DFT results

LaAl (P63/mmc); r2SCAN meta-GGA; phonon-limited resistivity at 300 K 65.6 μΩ cm
VW2CN2 (Amm2), keeping the NbW2CN2 lattice; DFT (PBEsol); phonon-limited resistivity at 300 K 25.6 μΩ cm
BaAuSi (Pmma); DFT (PBEsol); phonon-limited resistivity at 300 K 32.2 μΩ cm
AgAl5 (C2/m), on the lattice of NiAl5; r2SCAN meta-GGA; phonon-limited resistivity at 300 K 4.5 μΩ cm
AlB2-type MgB2 (P6/mmm); DFT (PBEsol) (remark: doubtful: two programs disagree under PBEsol); phonon-limited resistivity at 300 K 5.8 μΩ cm; vs measured: resistivity = 16 μΩ cm (single crystal, 270 K, approximate)
YCuInAl4 (P4/mmm); DFT (PBEsol); phonon-limited resistivity at 300 K 17.7 μΩ cm
SrIr2Ge2 (I4/mmm); r2SCAN meta-GGA; phonon-limited resistivity at 300 K 17.9 μΩ cm
ZrCoGa5 (P4/mmm); r2SCAN meta-GGA; phonon-limited resistivity at 300 K 16.9 μΩ cm
MgY2Ag (P4/mmm); r2SCAN meta-GGA; phonon-limited resistivity at 300 K 41.6 μΩ cm
BaPtCu (P-6m2); r2SCAN meta-GGA; phonon-limited resistivity at 300 K 12.1 μΩ cm
Y2Pt3PdGa2 (P3m1); r2SCAN meta-GGA; phonon-limited resistivity at 300 K 21.9 μΩ cm
bcc V; r2SCAN meta-GGA (remark: doubtful); phonon-limited resistivity at 300 K 30.6 μΩ cm; vs measured: resistivity = 20 μΩ cm (bcc, 298 K)
CuInSb (P4/nmm), keeping the AuInSb lattice; DFT (PBEsol); phonon-limited resistivity at 300 K 16.8 μΩ cm
BaAuZnGe2 (I4mm); DFT (PBEsol); phonon-limited resistivity at 300 K 23.6 μΩ cm
NbPt2Zn3 (P4/mmm); r2SCAN meta-GGA; phonon-limited resistivity at 300 K 10.7 μΩ cm
HfAgNiAl (P63mc), keeping the HfPdNiAl lattice; r2SCAN meta-GGA; phonon-limited resistivity at 300 K 36.3 μΩ cm